DFT results

Cu substituting for Sc at the coincidence interface of Al3Sc(111) with O-terminated α-quartz SiO2(0001) (substituting on the most compressed Sc site, one solute atom per 0.87 nm², matched at 3:4 surface cells, rotated by 30°, SiO2 strained by 1.7% and 1.7%) was studied in DFT (r2SCAN) (remark: not checked against measurements; an idealized interface, with no sites tried inside the SiO2; the partner has distorted; a lower structure may exist; the solute relaxes over 1 Å off that site), where its solute binding energy relative to a substitutional site in bulk Al3Sc, negative if bound equals -0.93 eV.
Within DFT (r2SCAN), S substituting for Al at the metastable form of the coincidence interface of Al3Sc(111) with N-terminated wurtzite AlN(000-1) (solute in place of Al, 1.5 Å away from the interface plane, areal density one solute per 1.16 nm², 4:13 cell matching, rotation angle 13.9°, AlN in-plane strains of 3.2% and 3.2%) (remark: not checked against measurements; an idealized interface, with no sites tried inside the AlN; the clean interface may be only metastable; the solute relaxes over 1 Å off that site) is found to have a solute binding energy relative to a substitutional site in bulk Al3Sc, negative if bound of -1.85 eV.
Cl substituting for Sc at the Σ3 (112)[1-10] symmetric tilt grain boundary in L12 Al3Sc (substituting for Sc 2.2 Å from the boundary plane, one solute atom per 1.64 nm²) was studied in DFT (r2SCAN) (remark: not checked against measurements; the solute relaxes over 1 Å off that site), where its solute binding energy relative to a substitutional site in bulk Al3Sc, negative if bound equals -0.41 eV.
Within DFT (r2SCAN), Sc-site Cu at the commensurate Al3Sc(111)/TiN(111) heterointerface, N-terminated on the TiN side (A = 0.87 nm² per solute, coincidence lattice of 1:4 surface meshes, azimuthal rotation 0°, TiN strained by -3.4% and -3.4%) (remark: not checked against measurements; an idealized interface, with no sites tried inside the TiN) is found to have an energy of the solute at its most stable segregation site minus that on a substitutional site in bulk Al3Sc of -0.47 eV.
Sc substituting for Al at the coincidence interface of Al3Sc(111) with Ta-terminated WC-type TaN(0001) (one antisite atom per 0.87 nm², matched at 1:4 surface cells, rotated by 0°, TaN strained by -1.6% and -1.6%) was studied in DFT (r2SCAN) (remark: not checked against measurements; an idealized interface, with no sites tried inside the TaN), where its energy of the solute at its most stable segregation site minus that on a substitutional site in bulk Al3Sc equals 0.13 eV.
Within DFT (r2SCAN), Cl replacing Al at the coincidence interface between Al3Sc(111) and Ti(0001) (Γ = 1/0.87 atoms/nm², 1:4 interface supercell, twisted by 0°, Ti lattice strained -1.6% and -1.6%) (remark: not checked against measurements; an idealized interface, with no sites tried inside the Ti) is found to have an energy of the solute at its most stable segregation site minus that on a substitutional site in bulk Al3Sc of -1.30 eV.
Sc replacing Al at the coincidence interface between Al3Sc(111) and Ru(0001) (one antisite defect in every 0.87 nm², 3:13 surface cells coincident, 16.1° twist, Ru lattice strained by 2.7% and 2.7%) was studied in RPBE (remark: not checked against measurements; an idealized interface, with no sites tried inside the Ru), where its energy of the solute at its most stable segregation site minus that on a substitutional site in bulk Al3Sc equals -0.46 eV.
Within r²SCAN+rVV10, Cu substituting for Sc at the coincidence interface of Al3Sc(111) with two sheets of graphene (0.87 nm² per solute atom, 3:16 coincidence of surface unit cells, 30° in-plane rotation, strain in graphene of 1.8% and 1.8%) (remark: not checked against measurements; an idealized interface, with no sites tried inside the graphene) is found to have an energy of the solute at its most stable segregation site minus that on a substitutional site in bulk Al3Sc of -0.61 eV.